Computed values

Hf2Ba3O7 (space group I4/mmm, #139) by r²SCAN → Fröhlich α (electrons) 2.57, conduction-band polaron binding energy 168 meV, effective LO phonon energy ħω_LO 63 meV
Cs6OCl4 (space group R-3c, #167), electron carriers by r²SCAN + spin-orbit coupling → S (600 K, doping 1e+18 cm⁻³) -474 μV/K, S (600 K, doping 1e+19 cm⁻³) -279 μV/K, S (600 K, doping 1e+20 cm⁻³) -111 μV/K
TaLaN3 (space group Cm, #8) by r²SCAN → wavenumber of the most intense Raman band 180 cm^-1, Raman peak area percent (strongest line) 14, scattering efficiency of the strongest Raman line 2100 ×10⁻⁹ per cm per sr, total Raman scattering efficiency 15000 ×10⁻⁹ per cm per sr, ⟨ε_∞⟩ 8.93
farringtonite Mg3(PO4)2 (space group P21/c), at 300 K by r²SCAN → lattice thermal conductivity κ_L in the a direction 9.6 W m-1 K-1, κ_ph ∥ b 5.7 W m-1 K-1, κ_L along c 8.9 W m-1 K-1
MoYB4 (space group Pbam, #55), electron carriers by HSE06 + spin-orbit coupling → maximum S²σ/τ at 300 K 23 ×10¹⁰ W/(m K² s), maximum S²σ/τ at 600 K 56 ×10¹⁰ W/(m K² s), maximum S²σ/τ at 900 K 78 ×10¹⁰ W/(m K² s)
ErLiGe (space group P-62m, #189) by r²SCAN + spin-orbit coupling (remark: The undoped crystal's own electrons and holes change the coefficient by 10 μV/K or more up to 10²⁰ per cm³ at 300 K, up to 10²⁰ at 600 K and up to 10²¹ at 900 K, and the second set's often at heavier doping and lower temperature too. Those values, of which some even have their sign reversed, hang on the overlap, and on giving electrons and holes the same relaxation time. r2SCAN can close a real gap. In the DFT code and without spin-orbit coupling, HSE06 gives these bands no gap) → intrinsic a-axis conductivity normalised by the relaxation time τ at 300 K 7.2 ×10¹⁸ per Ω m s, intrinsic a-axis conductivity normalised by the relaxation time τ at 600 K 9.0 ×10¹⁸ per Ω m s, intrinsic a-axis conductivity normalised by the relaxation time τ at 900 K 11 ×10¹⁸ per Ω m s, intrinsic electrical conductivity in the c direction divided by the relaxation time at 300 K 29 ×10¹⁸ per Ω m s, intrinsic electrical conductivity in the c direction divided by the relaxation time at 600 K 40 ×10¹⁸ per Ω m s, intrinsic electrical conductivity in the c direction divided by the relaxation time at 900 K 52 ×10¹⁸ per Ω m s
CuSi2P3 (space group Imm2, #44), p-type conduction by r²SCAN + spin-orbit coupling (remark: The undoped crystal's own electrons and holes change the coefficient by 10 μV/K or more up to 10²⁰ per cm³ at 300 K, up to 10²⁰ at 600 K and up to 10²⁰ at 900 K, and the second set's often at heavier doping and lower temperature too. Those values, of which some even have their sign reversed, hang on the overlap, and on giving electrons and holes the same relaxation time. r2SCAN can close a real gap. HSE06 gives these bands a gap of 0.27 eV) → S (300 K, doping 1e+18 cm⁻³) -9 μV/K, S (300 K, doping 1e+19 cm⁻³) -1 μV/K, S (300 K, doping 1e+20 cm⁻³) 63 μV/K, S (300 K, doping 1e+21 cm⁻³) 20 μV/K
AgAlTeSe (space group Cc), holes by HSE06 + spin-orbit coupling → S (300 K, doping 1e+18 cm⁻³) 423 μV/K, S (300 K, doping 1e+19 cm⁻³) 238 μV/K, S (300 K, doping 1e+20 cm⁻³) 118 μV/K, S (300 K, doping 1e+21 cm⁻³) 74 μV/K